{"compound": "Na3Sr2OsO6", "space_group": "C2/m, no. 12", "method": "r2SCAN", "formation energy from the elements [eV atom⁻¹]": -2.04}